{"compound": "wurtzite ZnO", "space_group": "P63mc", "system": "Ag on Zn's site next to N on O's site, charge +1, spin 1/2, about Cs symmetry, nucleus: Zn with 3 O at 1.94 to 1.96 Å, 3.09 Å from the atom with the most spin, mean of 2 alike", "method": "r2SCAN on HSE06 geometries", "remark": "this charge is never the stable one; the ground state is unsure; the isotropic part lacks core polarization", "a_iso(⁶⁷Zn) [MHz]": -33.7, "axial hyperfine parameter b(⁶⁷Zn) (where A∥ = a + 2b) [MHz]": -2.37}